Calculated properties

formula  space group  system  measured  method  remark  surface energy γ [J/m^2]
rutile HfO2  P4_2/mnm  (100) slab, 7.2 Å thick  -  MACE-MPA-0+D3(BJ) (machine-learned potential)  -  1.46
hexagonal ScTlS2  P6_3/mmc  (11-20) slab, 9.5 Å thick  -  DFT-PBE  -  0.49
hexagonal MoSiC2  P6_3mc  (11-20) slab, 6.2 Å thick  -  PET-OMat-S (machine-learned potential)  -  1.89
hexagonal AlV  P-6m2  (11-20) slab, 5.5 Å thick  -  PET-OMAD-S (machine-learned potential)  -  2.00
Na4H3F  P4/mmm  (110) surface, 4.8 Å film  -  DFT (LDA)  doubtful: it includes the strain energy of another functional's geometry  0.43
wurtzite InP  -  (10-10) slab, 10.9 Å thick  InP (F-43m): surface energy 0.86 J/m² (single crystal, (110) face, indentation bend fracture)  DFT-PBEsol  doubtful: it includes the strain energy of another functional's geometry  0.63
rhombohedral PtAu  R-3m  (10-10) slab, 6.5 Å thick  -  DFT-r2SCAN  doubtful: it includes the strain energy of another functional's geometry  1.39
InGaZnO4  R3m  (11-20) surface, 6.6 Å film  -  PET-OMat-S (machine-learned potential)  -  0.95
TaWN2  Imm2  (100) surface, 7.2 Å film  -  optB88-vdW  doubtful: it includes the strain energy of another functional's geometry  2.64
MnP-type NiSi  Pnma  (100) surface, 12.7 Å film  -  MACE-MPA-0 (machine-learned potential)  -  2.04
α-Ga2O3  -  (10-11) slab, 4.1 Å thick  -  DFT-PBE  doubtful: it includes the strain energy of another functional's geometry  1.50
chalcopyrite CuInTe2  -  (110) slab, 8.9 Å thick  -  DFT-r2SCAN  -  0.35
tetragonal Ru2CoPtAl4  P4/mmm  (110) slab, 10.5 Å thick  -  PET-OMat-S (machine-learned potential)  -  1.85
hexagonal MoN  P6_3/mmc  (10-10) slab, 12.3 Å thick  -  DFT-PBE  doubtful: it includes the strain energy of another functional's geometry  2.10
SnGeSTe  R3m  (11-20) surface, 8.2 Å film  -  DFT-PBEsol  -  0.28
monoclinic BiSb3SeTe5  Cm  (010) slab, 4.3 Å thick  -  DFT-r2SCAN  doubtful: it includes the strain energy of another functional's geometry  0.15